Calculated properties

- K5MnZrNbO5F6 [P4]: r²SCAN+U+rVV10 bulk modulus 86 GPa
- BiMnGaO5 [P-1]: r²SCAN+U bulk modulus 127 GPa
- AcTe3 [Cmcm]: r²SCAN+rVV10 bulk modulus 40 GPa
- Zr3B4C [R-3m]: DFT (PBEsol) bulk modulus 244 GPa
- La2ThSi6CN10 [Cmm2]: r2SCAN meta-GGA bulk modulus 158 GPa
- WSe2 [P-6m2]: r²SCAN+rVV10 bulk modulus 51 GPa [measured: WSe2 (P63/mmc): bulk modulus = 72 GPa]
- AlTi(BO3)2 [R-3]: r²SCAN+U bulk modulus 208 GPa
- Hf3Ti2B8Sb [P-6m2]: r2SCAN meta-GGA bulk modulus 218 GPa